Q: What does ωB97X-D3(BJ) give for gaseous borazine⁺ (doublet, cation of: borazine)?
A: The lowest Hirshfeld spin population on one NH group is 0.08 and the highest Hirshfeld spin population on one NH group is 0.73.